First-principles data

DFT-r2SCAN predicts that VIrGe (F-43m) has an energy offset between the first and second valence bands of 0.00 eV.

r²SCAN+rVV10 predicts that rubidium tantalum telluride (Rb$_{2}$TaTe$_{3}$) (P$\bar{1}$) has an energy offset between the first and second valence bands of 0.63 eV.

r²SCAN+rVV10 gives KNa2Tl3Cl6 (C2/m) an energy offset between the first and second valence bands of 0.19 eV.

DFT-r2SCAN gives LaSiP$_{3}$ (Pna2$_{1}$) an energy offset between the first and second valence bands of 0.00 eV.

DFT-r2SCAN gives sodium beryllium gallium fluoride (NaBe$_{2}$GaF$_{8}$) (C2/m) an energy offset between the first and second valence bands of 0.34 eV.

r²SCAN+rVV10 gives C$_{12}$H$_{18}$MoN$_{6}$O$_{3}$ (R$\bar{3}$) an energy offset between the first and second valence bands of 0.00 eV.

r²SCAN+rVV10 predicts that strontium lead selenide (Sr$_{5}$PbSe$_{6}$) (C2/m) has an energy offset between the first and second valence bands of 0.02 eV.

r²SCAN+rVV10 gives K$_{6}$GeBr$_{8}$ (R$\bar{3}$) an energy offset between the first and second valence bands of 0.49 eV.

r²SCAN+rVV10 predicts that C$_{20}$H$_{13}$N$_{3}$S (P$\bar{1}$) has an energy offset between the first and second valence bands of 0.01 eV.

DFT-r2SCAN gives Na$_{4}$(BrO$_{3}$)(ClO$_{3}$)$_{3}$ (R3) an energy offset between the first and second valence bands of 0.01 eV.

DFT-r2SCAN gives Sr$_{3}$Lu$_{2}$O$_{5}$Br$_{2}$ (I4/mmm) an energy offset between the first and second valence bands of 0.00 eV.

r²SCAN+rVV10 gives Tl4Dy3YS8 (R-3m) an energy offset between the first and second valence bands of 0.82 eV.